C (Fd-3m), N on C's site next to Si on C's site, charge +1 by DFT (r2SCAN) (remark: such values missed their lab check) → average change in carbon 1s binding energy from its perfect-crystal value for 3 atoms 1.9 Å from the defect center (initial-state approximation) 2.29 eV, average change in carbon 1s binding energy from its perfect-crystal value for 3 atoms 2.1 Å from the defect center (initial-state approximation) -0.34 eV, average change in carbon 1s binding energy from its perfect-crystal value for 6 atoms 2.6 Å from the defect center (initial-state approximation) 1.06 eV, average change in carbon 1s binding energy from its perfect-crystal value for 3 atoms 3.1 Å from the defect center (initial-state approximation) 0.91 eV
4H-CSi (P6$_{3}$mc, #186), O substituting for C (O$_{\mathrm{C}}$), 4H polytype, 0 charge state, C site with 4 Si neighbors at 1.89 Å by DFT (r2SCAN) (remark: such values missed their lab check) → average change in carbon 1s binding energy from its perfect-crystal value for 4 atoms 2.7 Å from the defect center (initial-state approximation) -0.08 eV, C 1s initial-state CLS (binding-energy scale, perfect-crystal reference) of one atom at a distance of 3.0 Å from the defect centre 0.29 eV, initial-state C 1s core-level binding energy shift relative to the pristine crystal, averaged over 2 atoms at 3.1 Å from the defect center (lower value of 2 inequivalent site types at that distance) 0.32 eV, initial-state C 1s core-level shift (CLS, binding-energy scale) from pristine bulk for one atom in the shell 3.1 Å from the defect center, higher in value of the shell's 2 site classes 0.37 eV